- Si-terminated MoSi2(10-11) slab (hexagonal bulk structure) with MoOBr3 adsorbed: rev-vdW-DF2 (remark: this method missed its lab check on binding energies; the surface itself rearranges; some starts fell apart, so it may be short-lived) G_ads (harmonic), 10 Pa, 200 °C -1.88 eV, G_ads (harmonic), 10 Pa, 300 °C -1.56 eV, G_ads (harmonic), 10 Pa, 400 °C -1.25 eV
- CpH adsorbed on Si-terminated TaSi2(10-12): rev-vdW-DF2 (remark: this method missed its lab check on binding energies) G_ads (harmonic), 10 Pa, 200 °C 0.12 eV, G_ads (harmonic), 10 Pa, 300 °C 0.41 eV, G_ads (harmonic), 10 Pa, 400 °C 0.69 eV
- Al(CH3)2Cl(ads) on Cu(111): optB88-vdW//rev-vdW-DF2 (remark: the same calculation in rev-vdW-DF2 missed its lab check on binding energies) G_ads (harmonic), 10 Pa, 200 °C 0.20 eV, G_ads (harmonic), 10 Pa, 300 °C 0.46 eV, G_ads (harmonic), 10 Pa, 400 °C 0.72 eV
- CH3C(CH2)CH3(ads) on Mo(111): rev-vdW-DF2 (remark: this method missed its lab check on binding energies) G_ads (harmonic), 10 Pa, 200 °C -0.13 eV, G_ads (harmonic), 10 Pa, 300 °C 0.14 eV, G_ads (harmonic), 10 Pa, 400 °C 0.40 eV
- RuH2(PF3)4 adsorbed on the Al-terminated RuAl(100) surface: optB88-vdW//rev-vdW-DF2 (remark: the same calculation in rev-vdW-DF2 missed its lab check on binding energies; some starts fell apart, so it may be short-lived) G_ads (harmonic), 10 Pa, 200 °C 0.56 eV, G_ads (harmonic), 10 Pa, 300 °C 0.84 eV, G_ads (harmonic), 10 Pa, 400 °C 1.12 eV
- F atom adsorbed on PtSi(011), Si-terminated, in the setting with b < a < c: rev-vdW-DF2 (remark: this method missed its lab check on binding energies) G_ads (harmonic), 10 Pa, 200 °C -4.66 eV, G_ads (harmonic), 10 Pa, 300 °C -4.45 eV, G_ads (harmonic), 10 Pa, 400 °C -4.24 eV
- Ni(EtCp)2 adsorbed on Si-terminated NiSi2(111): r²SCAN+rVV10//rev-vdW-DF2 (remark: the same calculation in rev-vdW-DF2 missed its lab check on binding energies) G_ads (harmonic), 10 Pa, 200 °C 0.16 eV, G_ads (harmonic), 10 Pa, 300 °C 0.49 eV, G_ads (harmonic), 10 Pa, 400 °C 0.81 eV
- NiI2 adsorbed on the Ni/Si termination of NiSi(111): RPBE//rev-vdW-DF2 (remark: the same calculation in rev-vdW-DF2 missed its lab check on binding energies; some starts fell apart, so it may be short-lived) G_ads (harmonic), 10 Pa, 200 °C -1.58 eV, G_ads (harmonic), 10 Pa, 300 °C -1.31 eV, G_ads (harmonic), 10 Pa, 400 °C -1.04 eV
- Ir(EtCp)(CO)2 adsorbed on Ir(111): RPBE//rev-vdW-DF2 (remark: the same calculation in rev-vdW-DF2 missed its lab check on binding energies) G_ads (harmonic), 10 Pa, 200 °C 0.39 eV, G_ads (harmonic), 10 Pa, 300 °C 0.71 eV, G_ads (harmonic), 10 Pa, 400 °C 1.02 eV
- AlH2(Me-amd) adsorbed on Al-terminated θ-CuAl2(001), Me-amd: N,N'-dimethylacetamidinate: rev-vdW-DF2 (remark: this method missed its lab check on binding energies) G_ads (harmonic), 10 Pa, 200 °C -0.50 eV, G_ads (harmonic), 10 Pa, 300 °C -0.15 eV, G_ads (harmonic), 10 Pa, 400 °C 0.20 eV
- Si2Cl6 adsorbed on Si-terminated ZrSi2(021) (axes c < a < b): r²SCAN+rVV10//rev-vdW-DF2 (remark: the same calculation in rev-vdW-DF2 missed its lab check on binding energies) G_ads (harmonic), 10 Pa, 200 °C 0.77 eV, G_ads (harmonic), 10 Pa, 300 °C 1.03 eV, G_ads (harmonic), 10 Pa, 400 °C 1.29 eV
- HCl adsorbed on the Al/Rh termination of RhAl(110): rev-vdW-DF2 (remark: this method missed its lab check on binding energies; some starts fell apart, so it may be short-lived) G_ads (harmonic), 10 Pa, 200 °C 0.67 eV, G_ads (harmonic), 10 Pa, 300 °C 0.86 eV, G_ads (harmonic), 10 Pa, 400 °C 1.05 eV
- Al(dmap)I2 adsorbed on Al/Ni-terminated NiAl(110), dmap: 1-dimethylamino-2-propoxide: rev-vdW-DF2 (remark: this method missed its lab check on binding energies; a bond is so stretched that an adsorbate may be little more than its pieces; some starts fell apart, so it may be short-lived) G_ads (harmonic), 10 Pa, 200 °C -0.27 eV, G_ads (harmonic), 10 Pa, 300 °C 0.03 eV, G_ads (harmonic), 10 Pa, 400 °C 0.33 eV
- Al(C2H5)F2 adsorbed on the Al-terminated Al3Ta(110) surface: r²SCAN+rVV10//rev-vdW-DF2 (remark: the same calculation in rev-vdW-DF2 missed its lab check on binding energies) G_ads (harmonic), 10 Pa, 200 °C -1.06 eV, G_ads (harmonic), 10 Pa, 300 °C -0.78 eV, G_ads (harmonic), 10 Pa, 400 °C -0.50 eV
- CH2C(OH)CHCO adsorbed on Ru(0001): RPBE//rev-vdW-DF2 (remark: the same calculation in rev-vdW-DF2 missed its lab check on binding energies) G_ads (harmonic), 10 Pa, 200 °C -0.21 eV, G_ads (harmonic), 10 Pa, 300 °C 0.11 eV, G_ads (harmonic), 10 Pa, 400 °C 0.43 eV
- SiH3F on Si-terminated C54-TiSi2(111): optB88-vdW//rev-vdW-DF2 (remark: the same calculation in rev-vdW-DF2 missed its lab check on binding energies; some starts fell apart, so it may be short-lived) G_ads (harmonic), 10 Pa, 200 °C 0.74 eV, G_ads (harmonic), 10 Pa, 300 °C 0.97 eV, G_ads (harmonic), 10 Pa, 400 °C 1.20 eV